DFT results

U<sub>2</sub>CeO<sub>7</sub> (space group C2/m) by r2SCAN+U → enthalpy of formation -3.5 eV atom⁻¹